Y3PdPt2Sn3 (P-62m) / r2SCAN / mean net atomic charge of Y from Bader analysis 1.75 e / mean net atomic charge of Pd from Bader analysis -1.13 e / mean net atomic charge of Pt from Bader analysis -1.87 e / mean net atomic charge of Sn from Bader analysis -0.12 e
Ca2Pt3Zn (R-3m) / r2SCAN / mean net atomic charge of Ca from Bader analysis 1.38 e / mean net atomic charge of Pt from Bader analysis -1.02 e / mean net atomic charge of Zn from Bader analysis 0.31 e
Ta2VIr (Fm-3m) / r2SCAN / mean net atomic charge of Ta from Bader analysis 0.91 e / mean net atomic charge of V from Bader analysis 0.36 e / mean net atomic charge of Ir from Bader analysis -2.19 e
V4AlC2 (Cmcm) / r2SCAN / mean net atomic charge of V from Bader analysis 0.96 e / mean net atomic charge of Al from Bader analysis -0.23 e / mean net atomic charge of C from Bader analysis -1.80 e
NpMoO4(OH)2 (P-1) / r²SCAN+U / mean net atomic charge of Np from Bader analysis 2.79 e / mean net atomic charge of Mo from Bader analysis 2.70 e / mean net atomic charge of O from Bader analysis -1.12 e / mean net atomic charge of H from Bader analysis 0.61 e
W2Cr3Ge (R-3m) / r2SCAN / mean net atomic charge of W from Bader analysis 0.06 e / mean net atomic charge of Cr from Bader analysis 0.23 e / mean net atomic charge of Ge from Bader analysis -0.80 e
darapskite (Na3(NO3)(SO4)·H2O) / r²SCAN+rVV10 / mean net atomic charge of Na from Bader analysis 0.90 e / mean net atomic charge of N from Bader analysis 0.91 e / mean net atomic charge of H from Bader analysis 0.63 e / mean net atomic charge of S from Bader analysis 4.08 e / mean net atomic charge of O from Bader analysis -1.12 e
ZrSiP2 (Pm) / r2SCAN / mean net atomic charge of Zr from Bader analysis 1.77 e / mean net atomic charge of Si from Bader analysis 1.11 e / mean net atomic charge of P from Bader analysis -1.44 e
MnN (P6_3/mmc) / r2SCAN / mean net atomic charge of Mn from Bader analysis 1.48 e / mean net atomic charge of N from Bader analysis -1.48 e
full-Heusler Pd2MnGe / r2SCAN / mean net atomic charge of Pd from Bader analysis -0.55 e / mean net atomic charge of Mn from Bader analysis 0.93 e / mean net atomic charge of Ge from Bader analysis 0.16 e
Ti3Ru4Al (Pmmm) / r2SCAN / mean net atomic charge of Ti from Bader analysis 1.45 e / mean net atomic charge of Ru from Bader analysis -1.56 e / mean net atomic charge of Al from Bader analysis 1.89 e
Zr6In5Sn (Immm) / r2SCAN / mean net atomic charge of Zr from Bader analysis 0.88 e / mean net atomic charge of In from Bader analysis -0.83 e / mean net atomic charge of Sn from Bader analysis -1.13 e